Ru3Sc3Ge2Si (space group P-62m, No. 189), 99Ru Mössbauer spectrum
functional: r2SCAN meta-GGA
isomer shift against Ru metal (Ru): -0.34 mm/s
quadrupole coupling (Ru): 0.53 mm/s
field gradient Vzz (Ru): 6.85 ×10²¹ V/m²
field gradient's asymmetry (Ru): 0.28

GaRbSi3O8 (space group P-1, No. 2)
functional: r2SCAN meta-GGA
formation energy: -2.8 eV/atom

AgY3 (space group Immm, No. 71)
functional: r2SCAN meta-GGA
wavelength (dip in reflectance): 570 nm
reflectance (dip in reflectance): 47 %

PaCsN2 (space group R-3m, No. 166)
functional: r2SCAN meta-GGA
formation energy: -1.3 eV/atom